intermediate in the gas-phase ligand-exchange reaction BBr₃ + AlH₃ → BHBr₂ + AlH₂Br, singlet state, after bond formation but before bond cleavage
functional: ωB97X-D3(BJ)
B-Br distance (bond that the reaction breaks): 2.16 Å
B-Br Mayer bond order (bond that the reaction breaks): 0.69
Al-H distance (bond that the reaction breaks): 1.79 Å
Al-H Mayer bond order (bond that the reaction breaks): 0.35
B-H distance (bond that the reaction forms): 1.26 Å
B-H Mayer bond order (bond that the reaction forms): 0.60

gaseous BBr3(NCMe), NCMe: acetonitrile
functional: PBE0-D3(BJ)
B-Br distance (centre to ligand): 1.991 Å
B-N distance (centre to ligand): 1.543 Å
intrinsic atomic orbital charge on the central B: -0.01 e
Bader charge on the central B: 1.67 e

pre-reaction complex of the gas-phase ligand exchange MoO₂Br₂ + BH₃ → MoH(O)₂Br + BH₂Br, total electron spin 0
functional: ωB97X-D3(BJ)
B-Br distance (bond that the reaction forms): 3.75 Å
B-Br Mayer bond order (bond that the reaction forms): 0.00

gaseous BBrI2, name: bromodiiodoborane
functional: ωB97X-D3(BJ)
B-Br distance: 1.890 Å
B-I distance (center to ligand): 2.099 Å
Br-B-I angle: 120 degrees
I-B-I angle: 120 degrees

transition state for gas-phase ligand exchange between BBr₃ and Al(CH₃)₃ to give BBr₂CH₃ and Al(CH₃)₂Br, along the singlet reaction coordinate
functional: ωB97X-D3(BJ)
B-Br distance (breaking bond): 1.96 Å
B-Br Mayer bond order (breaking bond): 1.09
Al-C distance (breaking bond): 2.00 Å
Al-C Mayer bond order (breaking bond): 0.89
B-C distance (forming bond): 2.55 Å
B-C Mayer bond order (forming bond): 0.22

gas-phase TS for protolytic formation of BBr₂OCH₃ from BBr₃ and CH₃OH with release of HBr, along the singlet reaction coordinate
functional: ωB97X-D3(BJ)
B-Br distance (breaking bond): 2.55 Å
B-Br Mayer bond order (breaking bond): 0.50
H-O distance (breaking bond): 1.19 Å
H-O Mayer bond order (breaking bond): 0.44
B-O distance (forming bond): 1.46 Å
B-O Mayer bond order (forming bond): 0.99

gaseous BBr3
functional: PBE0-D3(BJ)
B-Br distance (centre to ligand): 1.894 Å
intrinsic atomic orbital charge on the central B: -0.05 e
Bader charge on the central B: 1.67 e

intermediate in the gas-phase ligand-exchange reaction BBr₃ + BH₃ → BHBr₂ + BH₂Br, singlet state, after bond formation but before bond cleavage
functional: ωB97X-D3(BJ)
B-Br distance (bond that the reaction forms): 2.07 Å
B-Br Mayer bond order (bond that the reaction forms): 0.80

gaseous BBr2
functional: PBE0-D3(BJ)
B-Br distance (centre to ligand): 1.876 Å
intrinsic atomic orbital charge on the central B: -0.10 e
Bader charge on the central B: 1.17 e

the gas-phase insertion BBr3 + SiH2 → BBr2SiH2Br
functional: ωB97X-D3(BJ)
B-Br distance (broken bond, in the product): 3.48 Å
B-Br Mayer bond order (broken bond, in the product): 0.00
B-Si distance (new bond in the product): 2.01 Å
B-Si Mayer bond order (new bond in the product): 0.96
Si-Br distance (new bond in the product): 2.21 Å
Si-Br Mayer bond order (new bond in the product): 1.14

gaseous BBr, name: boron monobromide
functional: ωB97X-D3(BJ)
B-Br distance: 1.888 Å

insertion channel of the gas-phase SiCl₂ + BBr₃ reaction leading to BBr₂SiBrCl₂
functional: ωB97X-D3(BJ)
B-Br distance (broken bond, in the product): 3.35 Å
B-Br Mayer bond order (broken bond, in the product): 0.04
B-Si distance (new bond in the product): 2.00 Å
B-Si Mayer bond order (new bond in the product): 0.91
Si-Br distance (new bond in the product): 2.20 Å
Si-Br Mayer bond order (new bond in the product): 1.20